First-principles data

According to r2SCAN+U, CrYSr2O5 (space group P-421m, #113) has a crystal density of 5.27 g cm⁻³.

In experiments on SrRuO3 (orthorhombic, Pnma), the density is 6.484 g/cm³. At the DFT-r2SCAN level, SrRuO3 (space group P63/mmc) shows a crystal density of 6.22 g cm⁻³, a decomposition energy (negative if stable) of 44 meV atom⁻¹, an energy of cohesion of 5.33 eV/atom and a DOS(E_F) of 0.27 per eV per atom.

According to r2SCAN+rVV10, IrSnO4 (space group Pmma, #51) has a crystal density of 9.22 g cm⁻³, a decomposition energy (negative if stable) of 25 meV atom⁻¹, an energy of cohesion of 5.19 eV/atom and a DOS(E_F) of 0.23 per eV per atom.

According to DFT-r2SCAN, Tc2Ga2Mg2O9 (space group P-3c1, #165) has a crystal density of 5.69 g cm⁻³ and an energy of cohesion of 5.27 eV/atom.

According to r2SCAN+U, AlGeBO5 (space group Pnnm, #58) has a crystal density of 4.07 g cm⁻³.

According to DFT-r2SCAN, RuCoVSi (space group F-43m, #216) has a crystal density of 8.14 g cm⁻³, a decomposition energy (negative if stable) of 18 meV atom⁻¹, an energy of cohesion of 5.63 eV/atom and a DOS(E_F) of 0.31 per eV per atom.

At the r2SCAN+U level, HgCuO2 (space group C2/m, #12) shows a crystal density of 8.87 g cm⁻³ and a decomposition energy (negative if stable) of 30 meV atom⁻¹.

According to r2SCAN+U, CrNi2CuO6 (space group P-1, #2) has a crystal density of 5.20 g cm⁻³ and a decomposition energy (negative if stable) of 78 meV atom⁻¹.

According to r2SCAN+U, TaTiO4 (space group I41/a, #88) has a crystal density of 7.08 g cm⁻³ and a decomposition energy (negative if stable) of -42 meV atom⁻¹.

According to DFT-r2SCAN, InTiSrSi2 (space group P21/m, #11) has a crystal density of 4.62 g cm⁻³, a decomposition energy (negative if stable) of 96 meV atom⁻¹, an energy of cohesion of 4.18 eV/atom and a DOS(E_F) of 0.34 per eV per atom.

At the r2SCAN+rVV10 level, AlHTe (space group Pnma, #62) shows a crystal density of 4.06 g cm⁻³, a decomposition energy (negative if stable) of 27 meV atom⁻¹ and an energy of cohesion of 3.16 eV/atom.

At the r2SCAN+rVV10 level, Sn2GeO4 (space group P42/mbc, #135) shows a crystal density of 6.12 g cm⁻³, a decomposition energy (negative if stable) of 68 meV atom⁻¹ and an energy of cohesion of 4.80 eV/atom.

At the DFT-r2SCAN level, FeN (space group F-43m, #216) shows a crystal density of 5.30 g cm⁻³, a decomposition energy (negative if stable) of -106 meV atom⁻¹ and an energy of cohesion of 4.88 eV/atom.

According to r2SCAN+rVV10, RuAg3Cl6 (space group P2/m, #10) has a crystal density of 5.05 g cm⁻³, a decomposition energy (negative if stable) of 16 meV atom⁻¹, an energy of cohesion of 3.12 eV/atom and a DOS(E_F) of 0.27 per eV per atom.

According to DFT-r2SCAN, Ru3H (space group P6322, #182) has a crystal density of 11.84 g cm⁻³, a decomposition energy (negative if stable) of 81 meV atom⁻¹, an energy of cohesion of 5.23 eV/atom and a DOS(E_F) of 0.61 per eV per atom.

According to DFT-r2SCAN, Ir2Ba3O9 (space group P63/mmc, #194) has a crystal density of 7.65 g cm⁻³, a decomposition energy (negative if stable) of -28 meV atom⁻¹ and an energy of cohesion of 5.19 eV/atom.

At the r2SCAN+rVV10 level, Mo3V4O19 (space group P21/m, #11) shows a crystal density of 4.08 g cm⁻³, a decomposition energy (negative if stable) of 31 meV atom⁻¹ and an energy of cohesion of 5.82 eV/atom.

At the DFT-r2SCAN level, Pt3Ti (space group P63/mmc, #194) shows a crystal density of 17.44 g cm⁻³, an energy of cohesion of 6.34 eV/atom and a DOS(E_F) of 0.236 per eV per atom.

At the r2SCAN+rVV10 level, IrScS3 (space group P-1, #2) shows a crystal density of 5.79 g cm⁻³, a decomposition energy (negative if stable) of 46 meV atom⁻¹ and an energy of cohesion of 5.53 eV/atom.

At the DFT-r2SCAN level, V2CaS3 (space group R-3c, #167) shows a crystal density of 3.63 g cm⁻³, a decomposition energy (negative if stable) of 136 meV atom⁻¹ and an energy of cohesion of 4.94 eV/atom.

At the DFT-r2SCAN level, NiMn3 (space group P-4m2, #115) shows a crystal density of 7.12 g cm⁻³, a decomposition energy (negative if stable) of 30 meV atom⁻¹, an energy of cohesion of 3.70 eV/atom and a DOS(E_F) of 0.69 per eV per atom.

At the r2SCAN+rVV10 level, Ga3Cd2P3Se2 (space group Cmc21, #36) shows a crystal density of 4.95 g cm⁻³, a decomposition energy (negative if stable) of 34 meV atom⁻¹ and an energy of cohesion of 3.34 eV/atom.

According to r2SCAN+rVV10, SnSc2O5 (space group Cc, #9) has a crystal density of 4.93 g cm⁻³, a decomposition energy (negative if stable) of 60 meV atom⁻¹ and an energy of cohesion of 6.39 eV/atom.

At the DFT-r2SCAN level, Zn3In2O4 (space group R3m) shows a crystal density of 6.32 g cm⁻³, a decomposition energy (negative if stable) of 20 meV atom⁻¹, an energy of cohesion of 3.70 eV/atom and a DOS(E_F) of 0.07 per eV per atom.